Within r2SCAN, 2H delafossite CuAlO2 (temperature: 300) is found to have a κL along the highest-κ direction at room temperature (r2SCAN, BTE) of 79.63 W/mK, an isotopically pure average lattice thermal conductivity at room temperature (r2SCAN, BTE) of 64.66 W/mK, a relative weight of four-phonon processes in the scattering of heat-conducting phonons at room temperature (r2SCAN Boltzmann transport) of 7.4 %, a phonon mean-free-path at a normalised accumulated thermal conductivity of 0.5 at room temperature (Peierls–Boltzmann equation, r²SCAN) of 77.4 nm, a BTE-calculated LTC along the a axis at room temperature using r2SCAN of 55.66 W/mK and a lattice thermal conductivity along the b axis at room temperature (BTE, r2SCAN) of 55.66 W/mK. Experiment gives CuAlO2 (delafossite, R-3m) a thermal conductivity of 3.5 W/(m K) (298 K).
Within r2SCAN+D4, GeSiAs [R-3m] (temperature: 300) is found to have a κL along the highest-κ direction at room temperature (r2SCAN, BTE) of 55.51 W/mK, an isotopically pure average lattice thermal conductivity at room temperature (r2SCAN, BTE) of 42.31 W/mK, a relative weight of four-phonon processes in the scattering of heat-conducting phonons at room temperature (r2SCAN Boltzmann transport) of 8.7 %, a phonon mean-free-path at a normalised accumulated thermal conductivity of 0.5 at room temperature (Peierls–Boltzmann equation, r²SCAN) of 188.3 nm, a BTE-calculated LTC along the a axis at room temperature using r2SCAN of 55.51 W/mK and a lattice thermal conductivity along the b axis at room temperature (BTE, r2SCAN) of 55.51 W/mK.
Within r2SCAN, YMnAsO6 [P312] (temperature: 300) (remark: without scattering by spins) is found to have a κL along the highest-κ direction at room temperature (r2SCAN, BTE) of 15.19 W/mK, an isotopically pure average lattice thermal conductivity at room temperature (r2SCAN, BTE) of 13.99 W/mK, a BTE-calculated LTC along the a axis at room temperature using r2SCAN of 15.19 W/mK, a lattice thermal conductivity along the b axis at room temperature (BTE, r2SCAN) of 15.19 W/mK and a lattice thermal conductivity along the c axis at room temperature (BTE, r2SCAN) of 11.55 W/mK.
BaCuScS3 [Cmcm] was studied in r2SCAN, where its κL along the highest-κ direction at room temperature (r2SCAN, BTE) equals 4.31 W/mK, its isotopically pure average lattice thermal conductivity at room temperature (r2SCAN, BTE) equals 3.17 W/mK, its relative weight of four-phonon processes in the scattering of heat-conducting phonons at room temperature (r2SCAN Boltzmann transport) equals 8.6 %, its phonon mean-free-path at a normalised accumulated thermal conductivity of 0.5 at room temperature (Peierls–Boltzmann equation, r²SCAN) equals 16.8 nm, its BTE-calculated LTC along the a axis at room temperature using r2SCAN equals 4.31 W/mK and its lattice thermal conductivity along the b axis at room temperature (BTE, r2SCAN) equals 2.37 W/mK.
Zn2MnO3 [Cmc21] (temperature: 300) was studied in r2SCAN (remark: without scattering by spins), where its κL along the highest-κ direction at room temperature (r2SCAN, BTE) equals 21.47 W/mK, its isotopically pure average lattice thermal conductivity at room temperature (r2SCAN, BTE) equals 19.03 W/mK, its BTE-calculated LTC along the a axis at room temperature using r2SCAN equals 16.72 W/mK, its lattice thermal conductivity along the b axis at room temperature (BTE, r2SCAN) equals 16.72 W/mK and its lattice thermal conductivity along the c axis at room temperature (BTE, r2SCAN) equals 21.47 W/mK.
Within r2SCAN, WO3 [C2] (temperature: 300) is found to have a κL along the highest-κ direction at room temperature (r2SCAN, BTE) of 6.63 W/mK, an isotopically pure average lattice thermal conductivity at room temperature (r2SCAN, BTE) of 3.24 W/mK, a relative weight of four-phonon processes in the scattering of heat-conducting phonons at room temperature (r2SCAN Boltzmann transport) of 10.7 %, a phonon mean-free-path at a normalised accumulated thermal conductivity of 0.5 at room temperature (Peierls–Boltzmann equation, r²SCAN) of 6.2 nm, a BTE-calculated LTC along the a axis at room temperature using r2SCAN of 1.58 W/mK and a lattice thermal conductivity along the b axis at room temperature (BTE, r2SCAN) of 6.63 W/mK.
Within r2SCAN+rVV10, ZnGa3HfN5 [R3m] (temperature: 300) is found to have a κL along the highest-κ direction at room temperature (r2SCAN, BTE) of 29.81 W/mK, an isotopically pure average lattice thermal conductivity at room temperature (r2SCAN, BTE) of 25.76 W/mK, a relative weight of four-phonon processes in the scattering of heat-conducting phonons at room temperature (r2SCAN Boltzmann transport) of 8.3 %, a phonon mean-free-path at a normalised accumulated thermal conductivity of 0.5 at room temperature (Peierls–Boltzmann equation, r²SCAN) of 49.7 nm, a BTE-calculated LTC along the a axis at room temperature using r2SCAN of 29.81 W/mK and a lattice thermal conductivity along the b axis at room temperature (BTE, r2SCAN) of 29.81 W/mK.
CuNb3O8 [Ibam] (temperature: 300) was studied in r2SCAN, where its κL along the highest-κ direction at room temperature (r2SCAN, BTE) equals 3.66 W/mK, its isotopically pure average lattice thermal conductivity at room temperature (r2SCAN, BTE) equals 3.13 W/mK, its relative weight of four-phonon processes in the scattering of heat-conducting phonons at room temperature (r2SCAN Boltzmann transport) equals 10.5 %, its phonon mean-free-path at a normalised accumulated thermal conductivity of 0.5 at room temperature (Peierls–Boltzmann equation, r²SCAN) equals 3.2 nm, its BTE-calculated LTC along the a axis at room temperature using r2SCAN equals 3.66 W/mK and its lattice thermal conductivity along the b axis at room temperature (BTE, r2SCAN) equals 3.20 W/mK.